Calculated properties

Compound & Symmetry & Functional & Result \\
\hline
Ca3 Sr1 Zn1 & Cm, #8 & r2SCAN & elastic constant (C44) 15.2 GPa; elastic constant (C55) 8.0 GPa; elastic constant (C66) 14.5 GPa; elastic constant (C15) -2.2 GPa; elastic constant (C25) 0.4 GPa; elastic constant (C35) 0.8 GPa \\
weberite-type Ag$_2$MgCrF$_7$ & - & r2SCAN+U & elastic constant (C11) 144 GPa; elastic constant (C12) 70.0 GPa; elastic constant (C13) 56.3 GPa; elastic constant (C22) 120 GPa; elastic constant (C23) 63.2 GPa; elastic constant (C33) 103 GPa \\
Cu2 F9 Ni1 & C2, #5 & r2SCAN+U & elastic constant (C11) 115 GPa; elastic constant (C12) 7.8 GPa; elastic constant (C13) 64.0 GPa; elastic constant (C22) 115 GPa; elastic constant (C23) 67.5 GPa; elastic constant (C33) 148 GPa \\
Mg1 O5 P1 V1 & P$\bar{1}$, #2 & r2SCAN+U & elastic constant (C44) 77.9 GPa; elastic constant (C55) 78.0 GPa; elastic constant (C66) 74.5 GPa; elastic constant (C14) 17.6 GPa; elastic constant (C15) 2.2 GPa; elastic constant (C16) -16.1 GPa \\
Ga1 Ge3 La2 Ni4 & P$\bar{4}$m2, #115 & r2SCAN & elastic constant (C11) 193 GPa; elastic constant (C12) 60.5 GPa; elastic constant (C13) 102 GPa; elastic constant (C33) 157 GPa; elastic constant (C44) 53.5 GPa; elastic constant (C66) 29.9 GPa \\
Ca3 Ga2 In1 Mg3 & P$\bar{6}$2m, #189 & r2SCAN & elastic constant (C11) 75.1 GPa; elastic constant (C12) 13.2 GPa; elastic constant (C13) 40.5 GPa; elastic constant (C33) 33.8 GPa; elastic constant (C44) 44.2 GPa \\
Mo1 Pt4 Rh2 & C2/m, #12 & r2SCAN & elastic constant (C46) 4.6 GPa \\
Ti5Mo4Pd & P4/mmm & r2SCAN & elastic constant (C11) 234 GPa; elastic constant (C12) 152 GPa; elastic constant (C13) 140 GPa; elastic constant (C33) 251 GPa; elastic constant (C44) -0.4 GPa; elastic constant (C66) 23.7 GPa \\
C$_{31}$H$_{32}$BrN$_3$O$_3$ & P1, #1 & r2SCAN+rVV10 & elastic constant (C44) 4.2 GPa; elastic constant (C55) 5.4 GPa; elastic constant (C66) 3.0 GPa; elastic constant (C14) 0.4 GPa; elastic constant (C15) -5.7 GPa; elastic constant (C16) -0.2 GPa \\
Cs1 O7 P2 Ti1 & P2$_1$/c, #14 & r2SCAN+U & elastic constant (C44) 27.2 GPa; elastic constant (C55) 36.6 GPa; elastic constant (C66) 59.7 GPa; elastic constant (C15) 0.8 GPa; elastic constant (C25) 6.0 GPa; elastic constant (C35) 1.9 GPa \\
Mg2 Ni2 O6 Rh1 & C2/m, #12 & r2SCAN+U & elastic constant (C11) 250 GPa; elastic constant (C12) 94.2 GPa; elastic constant (C13) 88.3 GPa; elastic constant (C22) 305 GPa; elastic constant (C23) 100 GPa; elastic constant (C33) 262 GPa \\
La3BiO3 & C2/m & r2SCAN & elastic constant (C11) 118 GPa; elastic constant (C12) 67.0 GPa; elastic constant (C13) 52.8 GPa; elastic constant (C22) 159 GPa; elastic constant (C23) 67.9 GPa; elastic constant (C33) 113 GPa \\
Be(NO3)2·4H2O & I-42d & r2SCAN+rVV10 & elastic constant (C11) 43.4 GPa; elastic constant (C12) 26.6 GPa; elastic constant (C13) 18.2 GPa; elastic constant (C33) 28.3 GPa; elastic constant (C44) 7.4 GPa; elastic constant (C66) 17.8 GPa \\
Ca4 Fe1 O24 Si8 Zn3 & P1, #1 & r2SCAN+U & elastic constant (C11) 231 GPa; elastic constant (C12) 76.2 GPa; elastic constant (C13) 72.5 GPa; elastic constant (C22) 190 GPa; elastic constant (C23) 104 GPa; elastic constant (C33) 181 GPa \\
C4H5CoN9 & P21/c & r2SCAN+rVV10 & elastic constant (C46) -9.7 GPa \\
Ca1 N1 Sr1 & P2$_1$/m, #11 & r2SCAN+rVV10 & elastic constant (C46) -1.2 GPa \\